DFT results

Formula	Space group	Case	Method	Remark	Result
Co2Si	Pnma	randomly distributed Co vacancies, defect site fraction 6.2/100 overall, 9% on Co sites, spin-polarized with FM initial guess	DFT (PBEsol)	-	mass density 7.47 g/cm^3; (V − V_perfect)/V_perfect at equal number of lattice sites (uncertainty ≥ 0.5 pp) -2.2 %
solid Fe(C17H29)(C7H19Si2) (C17H29 has SMILES CC(C)(C)c1cc(C(C)(C)C)[c-](C(C)(C)C)c1, C7H19Si2 has SMILES C[Si](C)(C)[CH-][Si](C)(C)C)	-	molecular crystal, space group P21/c, 4 formula units per primitive cell	rev-vdW-DF2	-	mass density 1.127 g/cm^3; length of the crystallographic unique axis 14.642 angstrom
solid Ti(C9H20N3)2Cl2 (C9H20N3 has SMILES CCN=C([N-]C(C)(C)C)N(C)C)	-	molecular crystal (hypothetical), prototype: Zr analogue, space group: P21/c, f.u. per primitive cell: 4, disorder: approximated by an ordered model	rev-vdW-DF2	-	mass density 1.296 g/cm^3; length of the crystallographic unique axis 11.862 angstrom
(La, Mo) co-doped monoclinic Hf0.5Zr0.5O2 (P21/c) with 12.5% La and 6.25% Mo on the cation sites	-	zero pressure, one Hf13Zr13La4Mo2O64 SQS	r2SCAN+rVV10	the monoclinic phase is strongly distorted	ρ 7.524 g/cm^3; effective polar optical phonon frequency 241 cm⁻¹
solid C4H10BCl3O (SMILES CC[O+](CC)[B-](Cl)(Cl)Cl)	-	molecular crystal, space group Pbcn, 8 formula units per primitive cell	rev-vdW-DF2	-	mass density 1.506 g/cm^3; smallest lattice constant 11.365 angstrom; second-smallest lattice parameter, median(a, b, c) 11.716 angstrom; longest unit-cell edge 12.670 angstrom; lowest optical phonon frequency at q = 0 20 cm⁻¹
polar orthorhombic (Pca21) HfO2 with Al on 3.12% of the cation sites, Y on 3.12% of the cation sites and compensating vacancies on 1.56% of the O sites	-	stress-free, one quasi-random Hf30AlYO63 cell	r2SCAN+rVV10	-	ρ 10.092 g/cm^3; effective polar optical phonon frequency 305 cm⁻¹
solid Al2(tBu)4(C2H5N2)(NH2) (C2H5N2 has SMILES C=N[N-]C)	-	molecular crystal, space group P21/c, 4 formula units per primitive cell	rev-vdW-DF2	-	mass density 1.055 g/cm^3; length of the crystallographic unique axis 13.620 angstrom
TiSi	Pnma	randomly distributed substitutional Ti on Si sites, defect site fraction 12.0/100 overall, 24% on Si sites, spin-polarized with FM initial guess	DFT (PBEsol)	the lattice partly rebuilt itself on relaxing; a cell changed shape, which a film might not allow; relaxed without spin	mass density 4.42 g/cm^3; (V − V_perfect)/V_perfect at equal number of lattice sites (uncertainty ≥ 0.5 pp) 4.3 %
NiAl	Pm-3m	randomly distributed substitutional Sn on Al sites, 24% of Al sites, equivalent to 11.8 per 100 total lattice sites	DFT (PBEsol)	-	mass density 7.08 g/cm^3; (V − V_perfect)/V_perfect at equal number of lattice sites (uncertainty ≥ 0.5 pp) 7.8 %
(La, Mo) co-doped monoclinic ZrO2 (P21/c) with 12.5% La and 6.25% Mo on the cation sites	-	zero pressure, one Zr26La4Mo2O64 SQS	r2SCAN+rVV10	the monoclinic phase is strongly distorted	ρ 5.868 g/cm^3; effective polar optical phonon frequency 257 cm⁻¹
ZrN	Fm-3m	randomly distributed substitutional Mo on Zr sites, 24% of Zr sites, equivalent to 12.0 per 100 total lattice sites	DFT (PBEsol)	-	mass density 7.78 g/cm^3; (V − V_perfect)/V_perfect at equal number of lattice sites (uncertainty ≥ 0.5 pp) -3.9 %
solid Ga(C8H13O3)3 (C8H13O3 has SMILES CC([O-])=CC(=O)OC(C)(C)C)	-	molecular crystal, space group P21/c, 4 formula units per primitive cell, hypothetical packing copied from the Al analogue	rev-vdW-DF2	-	mass density 1.382 g/cm^3; length of the crystallographic unique axis 15.984 angstrom
solid Zn2(C6H14O2PSe2)4 (C6H14O2PSe2 has SMILES CC(C)OP(=[Se])([Se-])OC(C)C)	-	2 formula units per primitive cell of the C2/c molecular crystal	rev-vdW-DF2	-	mass density 1.881 g/cm^3; length of the crystallographic unique axis 17.111 angstrom
solid Sn(S2CNEt2)4	-	2 formula units per primitive cell of the C2/c molecular crystal	rev-vdW-DF2	-	mass density 1.575 g/cm^3; length of the crystallographic unique axis 15.330 angstrom; lowest optical phonon frequency at q = 0 25 cm⁻¹
IrAl	Pm-3m	randomly placed Cl atoms on Ir sites, 6.1 per 100 lattice sites, or 12% of the Ir sites	DFT (PBEsol)	many defects may have changed form on relaxing; not fully relaxed	mass density 12.0 g/cm^3; (V − V_perfect)/V_perfect at equal number of lattice sites (uncertainty ≥ 0.5 pp) 3.7 %
solid Pt(C12H27O4Si)(cod)(Me) (C12H27O4Si has SMILES CC(C)(C)O[Si]([O-])(OC(C)(C)C)OC(C)(C)C)	-	molecular crystal, space group P21/c, 4 formula units per primitive cell	rev-vdW-DF2	-	mass density 1.599 g/cm^3; length of the crystallographic unique axis 8.529 angstrom
europium-doped tetragonal ZrO2 (space group P42/nmc) with Eu on 12.5% of its cation sites and compensating vacancies on 3.12% of its O sites	-	zero pressure, one Zr28Eu4O62 SQS	r2SCAN+rVV10	-	ρ 6.300 g/cm^3